Heusler TaNi₂Ga | PBEsol+DMFT | largest screened d-shell local moment in the paramagnetic phase: 0.054 Bohr magnetons | largest instantaneous d-shell magnetic moment: 1.018 Bohr magnetons | quasiparticle mass renormalisation: 1.194
TiPt₂Se₅Te (Cm, no. 8), on the lattice of ZrPt2Se5Te | PBEsol+DMFT | largest screened d-shell local moment in the paramagnetic phase: 0.060 Bohr magnetons | largest instantaneous d-shell magnetic moment: 1.474 Bohr magnetons
Nb₂PtAl₃ (Cmmm, no. 65) | PBEsol+DMFT | largest screened d-shell local moment in the paramagnetic phase: 0.081 Bohr magnetons | largest instantaneous d-shell magnetic moment: 1.726 Bohr magnetons | quasiparticle mass renormalisation: 1.095
CaMgPd2O6 (Amm2) | PBEsol+DMFT | largest screened d-shell local moment in the paramagnetic phase: 0.015 Bohr magnetons | largest instantaneous d-shell magnetic moment: 1.107 Bohr magnetons
NbSiC₂ (P6₃mc, no. 186) | PBEsol+DMFT | largest screened d-shell local moment in the paramagnetic phase: 0.095 Bohr magnetons | largest instantaneous d-shell magnetic moment: 1.633 Bohr magnetons | quasiparticle mass renormalisation: 1.069
CsVTe₃ (C222₁, no. 20) | PBEsol+DMFT | largest screened d-shell local moment in the paramagnetic phase: 0.260 Bohr magnetons | largest instantaneous d-shell magnetic moment: 1.944 Bohr magnetons | quasiparticle mass renormalisation: 1.232
WNbS₂Se₂ (P6̄m2, no. 187) | PBEsol+DMFT | largest screened d-shell local moment in the paramagnetic phase: 0.245 Bohr magnetons | largest instantaneous d-shell magnetic moment: 1.707 Bohr magnetons | quasiparticle mass renormalisation: 1.132
MoSiC₂ (R3m, no. 160) | PBEsol+DMFT | largest screened d-shell local moment in the paramagnetic phase: 0.154 Bohr magnetons | largest instantaneous d-shell magnetic moment: 1.751 Bohr magnetons | quasiparticle mass renormalisation: 1.152
Ba₂RuCuN (P4/mmm, no. 123) | PBEsol+DMFT | largest screened d-shell local moment in the paramagnetic phase: 0.154 Bohr magnetons | largest instantaneous d-shell magnetic moment: 1.439 Bohr magnetons | quasiparticle mass renormalisation: 1.117
Ti₂W₇ (P3̄m1, no. 164) | PBEsol+DMFT | largest screened d-shell local moment in the paramagnetic phase: 0.080 Bohr magnetons | largest instantaneous d-shell magnetic moment: 1.587 Bohr magnetons | quasiparticle mass renormalisation: 1.040
Ru₂CuAl (Pmmm, no. 47) | PBEsol+DMFT | largest screened d-shell local moment in the paramagnetic phase: 0.294 Bohr magnetons | largest instantaneous d-shell magnetic moment: 1.515 Bohr magnetons | quasiparticle mass renormalisation: 1.316
L12 Ni₃Co, +2.4% biaxial strain in the (001) plane, other dimensions held | PBEsol+DMFT | largest screened d-shell local moment in the paramagnetic phase: 1.530 Bohr magnetons | largest instantaneous d-shell magnetic moment: 1.843 Bohr magnetons